[HSE06@PBE] 3R-MoSe2 [R3m], sheet, 4 layers (remark: doubtful): electron affinity = 3.63 eV
[PBE0@PBE] WTe2 [R3m], sheet, 4 layers (remark: doubtful): electron affinity = 3.25 eV
[PBE] hexagonal ZnS, (10-10) face, 6.6 Å film: electron affinity = 3.52 eV [expt.: ZnS (phase not stated): electron affinity = 3.8 eV]
[PBE] trigonal Ga2AlPAs2 [#156], (11-20) face, 6.0 Å film: electron affinity = 4.84 eV
[PBEsol+D3(BJ)] In2TeSe [R3m], sheet, 2 layers (remark: doubtful): electron affinity = 3.84 eV
[PBE] orthorhombic ordered Si0.75Ge0.25 [#44], (010) face, 19.3 Å film, hydrogen-capped: electron affinity = 3.97 eV
[BLYP] A-type Y2O3 [#164], (0001) face, 5.8 Å film: electron affinity = 2.18 eV [expt.: Y2O3 (Ia-3): electron affinity = 1.84 eV]
[PBE+rVV10L] trigonal WSeTe [#164], 2D form, 1 layer (remark: doubtful): electron affinity = 3.86 eV
[HSE06+D4] rhombohedral InGaAsBi [#160], (11-20) face, 8.8 Å film: electron affinity = 3.61 eV
[PBEsol] rhombohedral InGaMgO4 [#160], (11-20) face, 5.0 Å film: electron affinity = 4.23 eV
[r2SCAN] ordered Sb2Se2.5S0.5, 2D form: electron affinity = 4.60 eV
[PBEsol] GeSnSSe [R3m], (11-20) surface, 4.0 Å film: electron affinity = 3.77 eV